cubic scandium trialuminide (Al3Sc) in Pm-3m, Ca diffusion via vacancies, replacing aluminum, with an aluminum-site vacancy as its partner by r²SCAN (remark: not checked against measurements; activation energies built on it missed their lab check) → 3D migration barrier 1.53 eV, highest saddle-point energy for solute jumps, relative to the most stable solute–vacancy pair 1.53 eV
InGaZnO4 (amorphous), O atom (bonded to 1 In, 1 Ga and 1 Zn; 2.15 Å from the defect) at interstitial H (charge -1; as a hydroxyl; nearest metals Ga at 2.6 Å, Ga at 2.7 Å, In at 2.9 Å, Ga at 3.0 Å and Ga at 3.4 Å) by HSE06 on r²SCAN geometries (remark: such values missed their lab check; a learned potential made the glass; metals trap two of the electrons, and in HSE06 such forms are almost never as stable as charge +1; includes a lasting rearrangement of the glass; the sign means little, as η is near 1) → ¹⁷O QCC (C_Q) -5.66 MHz
cubic ordered Ga0.75Al0.25P in P-43m, Sr_Al, alloy with an ordered atomic arrangement by HSE → minimum Sr–P interatomic distance in charge state +1 2.78 Å, off-centre displacement of the Sr atom at charge +1 0.62 Å, minimum Sr–P interatomic distance in charge state 0 2.77 Å, off-centre displacement of the Sr atom at charge 0 0.47 Å, minimum Sr–P interatomic distance in charge state -1 2.75 Å, off-centre displacement of the Sr atom at charge -1 0.11 Å
clean m-WO3(001), etch step HCl(g) → Cl (on 1 W) + H (on 1 O) (HCl splitting its H-Cl bond, starting over W and O), cell area 1.08 nm² by r²SCAN+rVV10 → Bader charge of the reacting O at the TS -0.93 e
a-GaZnO (Ga:Zn = 1:2), O atom (bonded to 1 Ga and 3 Zn; 3.06 Å from the defect) at an O vacancy holding one H (charge -1; as H on metal; the missing O was bonded to 4 Zn; nearest metals Zn at 1.8 Å, Zn at 1.8 Å, Zn at 2.0 Å, Zn at 2.2 Å and Ga at 3.1 Å) by r²SCAN (remark: not checked against measurements; a learned potential made the glass; it may ionize in a larger cell; metals trap two of the electrons, and in HSE06 such forms are almost never as stable as charge +1; without the cell's charged background, about 0.2 eV higher per unit of positive charge; with the core hole its sign may differ) → initial-state ΔBE(O 1s) vs. the O mean in the defect-free film -0.11 eV, O 1s BE shift (initial state only, same atom, defective minus pristine) -0.12 eV
TiSi2 in Cmcm, Hf migration by the vacancy mechanism, on Ti's site, paired with a vacancy of Ti, axes a < c < b by optB86b-vdW on r²SCAN geometries (remark: not checked against measurements; activation energies built on it missed their lab check) → E_m along [001] 5.36 eV, upper limit of the migration energy within the (010) plane 6.03 eV, highest saddle-point energy for solute jumps, relative to the most stable solute–vacancy pair 5.35 eV
the reaction IrF6* → IrF5* + F* on Si-terminated IrSi(011) (axes b < a < c) precovered with 7.6 I per nm², 1.57 nm² cell by harmonic transition-state theory on RPBE//rev-vdW-DF2 (remark: the layer rearranges into a higher form than its reference, and a lower one may exist; may be too fast, as any rise to the separated fragments isn't counted) → log10(k_f/s⁻¹) at 200 °C 11.4, log10(k_f/s⁻¹) at 300 °C 11.6, log10(k_f/s⁻¹) at 400 °C 11.7
free-standing wurtzite (P6_3mc) GaN(10-10) slab with 6 cation layers, 1 Y (on Ga) per 33 Å² 2×1 cell, clean faces, dopants at the film centre by r²SCAN+rVV10 (remark: not checked against measurements; the k-mesh can miss a band edge) → ionisation potential referenced to the higher of the two faces' vacuum levels 5.96 eV, lower of the two faces' vacuum levels minus the valence band edge energy 5.76 eV, higher-vacuum-level-side electron affinity 4.02 eV, electron affinity of the surface with the lower vacuum level 3.81 eV, calculated E_g (counting any surface states) 1.94 eV
O-doped 3C-SiC (F-43m) with 6.25% of the Si sites substituted (3.0×10²¹ cm⁻³), host at its undoped r2SCAN lattice constants, regularly spaced neutral dopants with local mm2 symmetry, without spin-orbit effects by LAK on r²SCAN geometries (remark: not checked against measurements) → calculated lowest majority-spin in-gap impurity band centre, E − E_VBM 0.16 eV, calculated E_IB,bottom − E_V for the lowest majority-spin impurity band in the gap -0.07 eV, calculated top of the lowest majority-spin impurity band in the gap above the valence band edge 0.36 eV, filling fraction of the lowest in-gap impurity band in the majority spin channel 100 %, oxygen share of the lowest majority-spin impurity-derived band in the band gap 15 %, share on O's neighbours of the lowest majority-spin impurity band in the gap 44 %
thermal ALD of nickel films on Ni(111) from Ni(CH2CHCH2)2, with H2O2 as the second reactant, doses: 10 Pa for 2 s then 100 Pa for 10 s, with 5 s purges by a mean-field microkinetic model on r²SCAN+rVV10//rev-vdW-DF2 (worse than guessing on published processes) (remark: this model missed its lab check; the model has no sink for the precursor's carbon, so any that stays limits growth; unlimited, CVD-like growth from an endless supply of gas, with solid C favoured) → net growth per cycle of nickel at a deposition temperature of 400 °C 5.3 atoms/nm²
CHCHNH2* on Al-terminated NiAl(100) by rev-vdW-DF2 → q_ads (Bader) -2.13 e, work function shift on adsorption at 1 adsorbate per 1.0 nm² -0.50 eV, maximum harmonic vibrational wavenumber of the adsorbate 3335 cm^-1
clean monoclinic ZrO2(-111) surface, band of the rock of CH3 bonded to N (mixed with the antisymmetric N-C stretch of CH3 bonded to N; the 2nd highest in wavenumber of 3 such; 3 modes per cell) at the reacting site after the step SiMe3(NMe2) → SiMe3* + NMe2*, simulation cell of 1.3 nm² by r²SCAN+rVV10 (remark: the product may have lower forms) → contribution of the assigned motion to the band 72 %